compound; symmetry; theory; remark; net magnetic moment μ [μB/atom]
CsTa(PO4)2; C2/m; r2SCAN meta-GGA; -; 0.00
HfTi4Se10; C2/m; r2SCAN+D4; -; 0.00
delafossite copper scandium oxide; R-3m; DFT (PBEsol); -; 0.00
NiRhB; C2/m; r2SCAN meta-GGA; -; 0.00
Sr3Ga3Ge2TaO14; P321; r2SCAN meta-GGA; -; 0.00
Ti3VC4; R-3m; r2SCAN meta-GGA; -; 0.00
SrAg2GeS4; I-42m; r2SCAN meta-GGA; -; 0.00
MnI2·2H2O; C2/m; r2SCAN meta-GGA; the magnetic order is undecided; 0.56
2H-molybdenum diselenide; P63/mmc; r2SCAN+rVV10; -; 0.00
Ca2Pd3; R-3m; r2SCAN+rVV10; -; 0.00
HfZr3N4; P-6m2; r2SCAN meta-GGA; -; 0.00
W3Si4; I4/mmm; revTPSS; -; 0.00
ScInS3; Cmc21; optB86b-vdW; -; 0.00
Hf5N4; R-3m; r2SCAN meta-GGA; -; 0.00
HfNb3C4; Cmmm; r2SCAN meta-GGA; -; 0.00
calcium ferrate(VI); I41/a; r2SCAN meta-GGA; -; 0.00
Si2BP; I-42d; r2SCANh; -; 0.00
BaSrHfZrO6; F-43m; r2SCAN+rVV10; -; 0.00
ThPd5Ag2; I4/mmm; r2SCAN+rVV10; -; 0.00
Ba2Cu3Ge5; Ibam; r2SCAN meta-GGA; -; 0.00
Ba3VO6; Cmc21; r2SCAN meta-GGA; the magnetic order is undecided; 0.10
KAu3Ge2; Cmcm; r2SCAN meta-GGA; -; 0.00
Y8Sc7Ga; P-6m2; r2SCAN meta-GGA; the magnetic order is undecided; 0.34
Mg2Ge3O8; P63mc; HSE06 hybrid DFT; -; 0.00
Zr2Zn3Al; R-3m; DFT (PBEsol); the magnetic order is undecided; 0.10
Bi4Te5S; Cm; r2SCAN+rVV10; -; 0.00
MgMoN2; P63/mmc; HSE06 hybrid DFT; -; 0.00
YNiAg; Cmcm; r2SCAN meta-GGA; -; 0.00
Sc5Tl4; P63/mcm; r2SCAN meta-GGA; the magnetic order is undecided; 0.10
Ba5In4Te4S7; Imm2; r2SCAN meta-GGA; -; 0.00
K2Ce2S5; Cmce; r2SCAN+rVV10; -; 0.00
Mg2GaPN4; Pmn21; r2SCAN+rVV10; -; 0.00